First-principles data

With transition-state theory on optB88-vdW//r²SCAN+rVV10, we obtain for the reaction Mo(cht)(CO)3 → C10H7MoO3* + H* (by C-H scission, on the surface's metal atoms; Mo(cht)(CO)3 = tricarbonyl(cycloheptatriene)molybdenum) at a full inhibitor layer of butanethiol (bound by BuSH → C4H9S* + ½ H2; 5.6 per nm²), less one molecule per cell, on bare TiN(100) (1.78 nm² cell, gas at 10 Pa) (remark: not checked against measurements; from a constrained structure, not a true saddle; the inhibitors move aside, over an unknown barrier; the reference layer relaxed to a lower form; with estimated vibrations) a log10 of the first-order rate constant for reaction of the adsorbed species, in s⁻¹, at 250 °C of -21.3.
Calculations on the decomposition of adsorbed SiBr3I to adsorbed SiBr2I and adsorbed Br on the silicon-terminated (10-11) face of hexagonal MoSi2 with harmonic transition-state theory on RPBE//rev-vdW-DF2 (remark: the surface itself rearranges; the reactant is unbound in this method, so this means little) yield a log10 of the forward rate coefficient in s⁻¹ at 200 °C of 4.3, a log10 of the forward rate coefficient in s⁻¹ at 300 °C of 5.8 and a log10 of the forward rate coefficient in s⁻¹ at 400 °C of 6.8.